Relaxed structures from a DFT study of interstitial C near the interface of SiO2 on the polar faces of 4H-SiC (model 3)

They can include metastable forms and reference structures, such as a clean host or a free molecule. Learned potentials proposed many of the starting structures, and made any amorphous part.

A periodic cell (C183H16O124Si238, charge +1, net moment 1 μB), relaxed in HSE06:
561
Lattice="10.6704 11.089 0 -11.524 11.089 0 -0.2774 0.1456 26.3739" pbc="T T T"
C 4.139 4.506 0.578
C 3.264 7.505 0.589
C 3.691 15.582 0.647
C 2.847 18.562 0.607
C 0.026 0.054 0.74
C 1.952 2.185 0.739
C -0.972 3.017 0.735
C 1.154 5.223 0.743
C -5.593 9.632 0.697
C 5.5 9.657 0.682
C -3.502 11.871 0.692
C 7.598 11.882 0.668
C -6.497 12.611 0.709
C 4.593 12.62 0.724
C -4.378 14.844 0.722
C 6.698 14.85 0.709
C -1.804 5.97 0.796
C -4.791 6.703 0.787
C 6.313 6.715 0.767
C 0.328 8.176 0.802
C -2.588 8.979 0.821
C 8.508 8.952 0.824
C -8.694 10.41 0.824
C 2.399 10.419 0.838
C -0.399 11.147 0.766
C 1.526 13.276 0.771
C -1.396 14.1 0.756
C 0.723 16.309 0.767
C -2.231 17.058 0.821
C -0.095 19.259 0.802
Si -7.811 13.845 1.222
Si 0.724 3.5 1.339
Si -2.253 4.245 1.333
Si 2.868 5.745 1.251
Si -6.09 7.932 1.326
Si 5.009 7.949 1.3
Si -6.917 10.879 1.283
Si 4.174 10.892 1.297
Si -1.762 12.353 1.294
Si 9.338 12.357 1.278
Si -4.793 13.109 1.335
Si 6.301 13.115 1.33
Si 3.28 13.84 1.268
Si -5.669 16.072 1.312
Si 5.416 16.07 1.337
Si 2.433 16.826 1.292
Si -0.107 6.458 1.374
Si -3.073 7.204 1.358
Si 2.018 8.669 1.387
Si -0.875 9.447 1.419
Si -3.927 10.176 1.383
Si 7.178 10.179 1.355
Si 0.296 14.587 1.361
Si -2.669 15.33 1.353
Si -0.533 17.546 1.388
Si -3.499 18.287 1.385
Si 1.6 19.746 1.378
Si -1.3 20.532 1.41
Si -9.904 11.634 1.614
Si 1.19 11.638 1.637
C 0.745 3.5 3.228
C -2.245 4.238 3.223
C 2.885 5.732 3.165
C -3.083 7.215 3.24
C -6.093 7.938 3.215
C 5.006 7.944 3.196
C 7.167 10.159 3.231
C -6.934 10.885 3.198
C 4.163 10.888 3.205
C -1.8 12.363 3.213
C 9.299 12.365 3.198
C -4.801 13.107 3.215
C 6.298 13.108 3.211
C 3.291 13.85 3.185
C -7.805 13.855 3.153
C 0.317 14.588 3.248
C -2.669 15.326 3.239
C -5.667 16.07 3.198
C 5.428 16.067 3.217
C 2.454 16.819 3.196
C -0.1 6.459 3.254
C 2.035 8.668 3.267
C -0.925 9.426 3.292
C -3.935 10.159 3.25
C -0.526 17.549 3.266
C -3.513 18.299 3.256
C 1.611 19.756 3.263
C -1.35 20.516 3.285
C -9.914 11.633 3.405
C 1.183 11.632 3.424
Si 2.457 4.003 3.82
Si -3.523 5.475 3.847
Si 4.581 6.217 3.828
Si 5.873 11.383 3.847
Si -3.089 13.597 3.849
Si 8.011 13.598 3.84
Si -6.093 14.345 3.82
Si 5.006 14.342 3.833
Si 2.027 15.091 3.843
Si 4.152 17.303 3.847
Si 0.308 1.794 3.902
Si -0.534 4.736 3.861
Si 1.609 6.943 3.867
Si -1.374 7.696 3.883
Si -4.378 8.43 3.857
Si 6.719 8.433 3.851
Si -7.359 9.169 3.867
Si 3.739 9.169 3.863
Si -2.223 10.651 3.881
Si 8.877 10.653 3.871
Si -5.229 11.383 3.853
Si -8.183 12.139 3.878
Si 2.913 12.137 3.896
Si -0.121 12.882 3.916
Si -0.96 15.826 3.876
Si -3.952 16.56 3.852
Si 1.181 18.036 3.88
Si -1.8 18.786 3.888
Si 0.338 20.976 3.944
Si 0.762 9.886 3.952
C 2.461 4.002 5.724
C -3.52 5.475 5.738
C 4.584 6.218 5.723
C -4.378 8.426 5.747
C 6.718 8.43 5.741
C -5.227 11.381 5.743
C 5.874 11.381 5.738
C -3.09 13.6 5.742
C 8.009 13.601 5.735
C -6.086 14.346 5.717
C 5.014 14.343 5.726
C 2.033 15.09 5.741
C -3.95 16.563 5.741
C 4.158 17.305 5.738
C 0.319 1.788 5.781
C -0.526 4.739 5.752
C 1.61 6.95 5.758
C -1.379 7.694 5.77
C -7.36 9.174 5.759
C 3.738 9.173 5.755
C 0.758 9.9 5.821
C -2.231 10.647 5.768
C 8.867 10.648 5.761
C -8.197 12.136 5.765
C 2.901 12.134 5.777
C -0.11 12.877 5.792
C -0.953 15.83 5.764
C 1.183 18.042 5.769
C -1.806 18.786 5.774
C 0.333 20.992 5.816
Si -4.804 13.111 6.348
Si 6.297 13.109 6.348
Si -5.662 16.073 6.347
Si 0.758 3.514 6.379
Si -2.233 4.243 6.355
Si 2.886 5.721 6.368
Si -0.096 6.464 6.384
Si -3.09 7.199 6.368
Si -6.086 7.936 6.373
Si 5.012 7.936 6.367
Si 2.04 8.668 6.405
Si -0.956 9.414 6.411
Si -3.944 10.147 6.371
Si 7.156 10.148 6.368
Si -6.929 10.895 6.381
Si 4.171 10.893 6.38
Si -9.914 11.643 6.4
Si 1.182 11.642 6.404
Si -1.814 12.373 6.385
Si 9.286 12.373 6.38
Si -7.785 13.864 6.363
Si 3.313 13.863 6.371
Si 0.329 14.604 6.389
Si -2.662 15.332 6.36
Si 5.438 16.072 6.351
Si 2.459 16.811 6.38
Si -0.523 17.556 6.392
Si -3.518 18.29 6.366
Si 1.613 19.76 6.411
Si -1.381 20.506 6.411
C -2.224 4.247 8.235
C -3.084 7.202 8.248
C -4.806 13.108 8.229
C 6.295 13.106 8.229
C -7.792 13.862 8.244
C 3.307 13.862 8.249
C -2.653 15.337 8.238
C -5.664 16.074 8.231
C 5.436 16.074 8.235
C -3.51 18.293 8.248
C 0.762 3.513 8.267
C 2.882 5.724 8.258
C -0.09 6.475 8.272
C -6.089 7.934 8.259
C 5.01 7.933 8.253
C 2.035 8.674 8.291
C -0.954 9.419 8.299
C -3.943 10.14 8.255
C 7.158 10.14 8.253
C -6.937 10.892 8.262
C 4.164 10.891 8.259
C -9.919 11.644 8.293
C 1.178 11.643 8.295
C -1.81 12.369 8.257
C 9.291 12.369 8.254
C 0.334 14.603 8.274
C 2.455 16.814 8.267
C -0.516 17.566 8.279
C 1.608 19.766 8.298
C -1.378 20.51 8.3
Si -3.939 3.753 8.829
Si -4.37 14.842 8.829
Si 2.041 2.283 8.913
Si -0.949 3.003 8.868
Si 4.151 4.489 8.88
Si 1.18 5.239 8.903
Si -1.797 5.979 8.874
Si -4.789 6.712 8.862
Si 6.308 6.712 8.859
Si 3.307 7.437 8.911
Si 0.329 8.195 8.936
Si -2.656 8.914 8.913
Si -5.654 9.658 8.88
Si 5.446 9.657 8.874
Si -8.64 10.403 8.914
Si 2.458 10.401 8.906
Si -0.537 11.146 8.922
Si 10.564 11.148 8.926
Si -3.518 11.871 8.855
Si 7.584 11.871 8.855
Si -6.522 12.626 8.865
Si 4.578 12.625 8.864
Si 1.614 13.373 8.912
Si -1.378 14.092 8.869
Si 3.726 15.579 8.883
Si 0.754 16.33 8.909
Si -2.224 17.069 8.875
Si 2.879 18.529 8.92
Si -0.097 19.287 8.943
Si -3.079 20.004 8.914
C -0.947 2.993 10.747
C -3.933 3.755 10.691
C -4.781 6.716 10.737
C -3.524 11.858 10.725
C 7.579 11.859 10.726
C -6.532 12.625 10.748
C 4.568 12.624 10.746
C -1.377 14.082 10.746
C -4.365 14.845 10.692
C -5.206 17.805 10.736
C -0.114 0.068 10.836
C 4.143 4.491 10.773
C 1.174 5.244 10.801
C -1.779 5.984 10.757
C 3.299 7.434 10.818
C -2.646 8.904 10.822
C -5.657 9.65 10.763
C 5.444 9.651 10.757
C -8.643 10.409 10.809
C 2.455 10.407 10.797
C -0.544 11.155 10.828
C -9.479 13.38 10.821
C 1.618 13.381 10.816
C 3.718 15.581 10.773
C 0.749 16.334 10.806
C -2.204 17.074 10.758
C 2.87 18.524 10.828
C -3.067 19.994 10.825
C 0.336 8.21 10.854
C -0.09 19.302 10.862
Si -2.214 4.248 11.3
Si -5.223 4.987 11.291
Si -4.805 13.111 11.27
Si 6.296 13.111 11.268
Si -2.645 15.338 11.296
Si -5.653 16.077 11.293
Si 0.739 3.52 11.402
Si -3.076 7.158 11.423
Si -6.075 7.92 11.381
Si 5.023 7.921 11.372
Si -3.946 10.139 11.374
Si 7.156 10.14 11.371
Si -6.926 10.894 11.384
Si 4.172 10.892 11.373
Si -9.918 11.653 11.432
Si 1.177 11.651 11.413
Si -1.862 12.383 11.411
Si 9.242 12.385 11.419
Si 0.311 14.609 11.396
Si -3.5 18.248 11.422
Si 2.868 5.706 11.459
Si -0.088 6.48 11.451
Si -9.047 8.701 11.488
Si 2.05 8.698 11.471
Si -0.953 9.437 11.492
Si -7.764 13.87 11.459
Si 3.335 13.871 11.452
Si 2.445 16.795 11.466
Si -0.513 17.571 11.455
Si -1.374 20.53 11.506
C -2.185 4.261 13.124
C -5.241 4.992 13.105
C -4.81 13.092 13.079
C 6.29 13.09 13.077
C -2.617 15.351 13.117
C -5.673 16.087 13.11
C 5.028 7.891 13.245
C -3.958 10.113 13.248
C 7.142 10.115 13.245
C 0.711 3.53 13.284
C -3.071 7.109 13.347
C -6.069 7.885 13.254
C -6.903 10.889 13.269
C 4.19 10.887 13.258
C -9.917 11.689 13.316
C 1.176 11.685 13.294
C -1.918 12.396 13.336
C 9.186 12.399 13.348
C 0.282 14.616 13.276
C -3.495 18.199 13.345
C 2.857 5.689 13.416
C -0.064 6.496 13.372
C -9.014 8.731 13.424
C 2.082 8.73 13.407
C -0.949 9.464 13.445
C -7.726 13.878 13.437
C 3.369 13.878 13.43
C 2.438 16.772 13.426
C -0.486 17.585 13.377
C -1.368 20.557 13.467
Si 5.898 11.426 13.749
Si 0.241 1.809 13.835
Si -2.814 2.662 13.842
Si 4.622 6.152 13.834
Si -4.356 8.354 13.825
Si 6.744 8.356 13.813
Si -5.195 11.429 13.763
Si -0.193 12.893 13.807
Si -3.245 13.752 13.838
Si 4.208 17.231 13.848
Si -0.581 4.77 13.884
Si -3.561 5.27 13.86
Si 3.856 9.166 13.943
Si -8.161 12.12 13.907
Si 2.932 12.121 13.875
Si -5.876 14.398 13.87
Si 5.224 14.396 13.867
Si -1.011 15.859 13.869
Si -3.989 16.361 13.859
Si 2.395 3.925 14.02
Si 1.644 7.009 14.017
Si -1.387 7.69 13.992
Si -7.237 9.167 13.954
Si 0.793 9.995 14.009
Si -2.32 10.665 13.974
Si 8.779 10.668 13.979
Si 1.963 15.011 14.015
Si 1.226 18.095 14.03
Si -1.81 18.78 13.999
Si -10.29 10.004 14.057
C -3.936 3.735 15.083
C -4.362 14.828 15.082
O 0.097 1.905 15.448
O -4.382 8.246 15.449
O 6.717 8.249 15.44
O 6.009 11.635 15.369
O -5.05 11.653 15.379
O -0.335 12.96 15.421
O -0.874 4.851 15.524
O 4.794 5.978 15.453
H -1.403 7.673 15.475
O -8.096 11.932 15.53
O 2.976 11.942 15.508
O -1.312 15.922 15.506
O 4.433 17.018 15.459
H -1.834 18.748 15.482
O -6.857 9.141 15.584
O 4.229 9.135 15.585
O -2.623 10.666 15.611
O 8.454 10.68 15.615
O 2.075 3.659 15.657
O 1.755 7.237 15.658
O 0.971 10.246 15.663
O -10.089 10.259 15.702
O 1.626 14.728 15.652
O 1.355 18.294 15.67
H -3.932 3.73 16.167
H -4.356 14.819 16.166
Si -3.967 11.088 16.435
Si 7.104 11.095 16.421
Si 1.044 2.672 16.502
Si -5.534 8.736 16.472
Si 5.565 8.73 16.457
Si 1.905 11.283 16.496
Si 0.572 13.76 16.477
Si -9.126 11.265 16.58
Si 4.676 6.064 17.044
Si -0.56 4.904 17.106
Si -0.995 15.973 17.083
Si 4.295 17.128 17.052
Si 1.829 6.844 17.221
Si 1.451 17.85 17.222
O -4.783 9.939 17.257
O 6.298 9.94 17.254
O 1.231 12.537 17.301
O -9.805 12.553 17.316
O 7.458 12.281 17.441
O 0.074 3.476 17.514
O 0.559 5.959 17.51
O 3.152 5.995 17.529
O -5.866 7.52 17.485
O 5.254 7.522 17.492
O -3.567 12.249 17.466
O -0.416 14.52 17.493
O 0.175 16.962 17.484
O 2.763 16.963 17.478
O -6.097 15.904 17.707
O -8.393 10.533 17.807
O 2.579 10.596 17.803
O 5.09 15.934 17.782
O -1.753 5.436 18.073
O -2.156 16.531 18.062
O 1.761 7.974 18.403
O 1.412 18.922 18.432
Si 7.161 12.708 18.941
Si -3.916 12.751 18.937
O -4.518 14.25 18.914
O 6.571 14.207 19.033
Si -5.848 15.141 19.1
Si 5.291 15.181 19.189
Si 2.073 10.877 19.294
Si -8.544 10.528 19.416
O -0.992 18.69 19.448
Si -1.493 6.224 19.488
O -0.622 7.614 19.485
O -7.09 14.212 19.539
Si -1.784 17.266 19.481
O 4.019 14.255 19.602
Si 0.82 8.299 19.692
C 4.282 9.274 19.749
O 0.823 9.962 19.719
O 6.106 11.673 19.653
O -4.983 11.773 19.674
Si 0.496 19.295 19.729
O -9.964 9.82 19.819
O 8.548 12.63 19.764
O -2.542 12.757 19.794
O -7.292 9.624 19.929
O -2.952 6.657 19.993
O 2.281 12.289 20.004
O 3.378 10.007 20.082
O -8.515 12.023 20.057
O -3.224 17.536 20.128
O -5.609 16.292 20.213
O -5.133 5.203 20.33
O -0.937 16.218 20.395
O -0.705 5.179 20.457
O -5.242 7.866 20.504
Si -7.712 13.269 20.71
Si 3.344 13.32 20.731
Si -4.353 6.548 20.777
Si -4.572 17.275 20.929
Si -6.333 8.943 21.038
O 6.326 7.665 21.116
O 1.458 7.872 21.13
O 0.946 18.738 21.191
Si -5.263 11.709 21.28
Si 5.838 11.675 21.259
Si 5.175 8.701 21.355
Si 8.609 12.701 21.37
Si -2.508 12.839 21.402
O 4.441 12.42 21.511
O -6.533 12.64 21.625
O -5.519 10.175 21.727
O -8.609 14.21 21.665
O -1.539 3.045 21.815
O 5.716 10.142 21.808
O 2.634 14.197 21.849
O -2.132 14.338 21.841
Si -0.732 4.425 21.888
O 7.087 12.439 21.928
Si -1.071 15.553 21.86
O 2.697 5.773 22.048
O 9.555 11.553 21.971
O -1.438 11.814 22.031
O -3.963 12.385 21.972
O -7.279 8.132 22.058
O 3.903 8.092 22.081
O 2.324 16.797 22.137
O -4 6.381 22.346
Si 2.463 7.35 22.297
Si 2.042 18.382 22.327
O -4.272 16.671 22.382
O 0.717 4.163 22.527
O 0.328 15.07 22.459
Si 2.325 4.29 22.601
Si 1.896 15.347 22.695
O -1.551 5.362 22.886
O -1.665 16.655 22.881
O -2.405 9.727 23.294
O -2.652 20.508 23.296
Si -2.89 6.01 23.449
Si 9.475 10.917 23.447
Si -1.645 11.143 23.482
Si -3.135 16.774 23.508
O 2.005 7.697 23.835
O 1.608 18.68 23.892
O 2.883 4.195 24.13
O -11.255 11.067 24.107
O -0.173 11.088 24.141
O -2.347 7.328 24.188
O 2.259 15.286 24.275
O -3.19 18.172 24.27
Si -3.018 8.751 24.428
O 8.48 11.714 24.418
Si -3.501 19.718 24.424
O 6.418 8.779 24.456
O -2.549 12.036 24.475
O -3.51 5.09 24.593
O -4.611 8.54 24.58
O -6.044 15.532 24.621
O -3.392 15.652 24.618
O 4.035 6.487 24.737
O -7.106 9.06 24.706
O 3.928 9.182 24.69
O -5.092 11.003 24.667
O 5.82 11.246 24.716
O -4.67 13.427 24.738
O 6.9 13.609 24.672
O 4.808 15.089 24.671
O 3.671 17.452 24.787
Si 4.008 4.901 25.089
Si -7.907 7.693 25.08
Si 3.139 7.803 25.061
Si -5.685 9.606 25.226
Si 5.341 9.767 25.206
Si -3.987 12.064 25.221
Si 7.131 12.111 25.195
Si 6.316 14.983 25.241
Si 3.493 15.879 25.164
Si -4.694 14.931 25.256
Si -10.714 11.493 25.562
Si 0.379 11.501 25.592
O 1.353 1.975 25.712
O 0.938 13.063 25.745
O -2.537 9.415 25.812
O -9.367 10.56 25.789
O 1.72 10.556 25.805
O -2.946 20.317 25.803
H -1.22 3.191 26.011
H 0.811 5.36 26.02
H 6.068 6.864 26.047
H -6.749 12.736 25.986
H 4.313 12.756 26.001
H -1.643 14.279 26.034
H 0.396 16.446 26.043
H -2.05 6.134 26.081
H -5.05 6.84 26.068
H 0.048 8.338 26.08
H -2.482 17.221 26.108
H -0.372 19.412 26.08
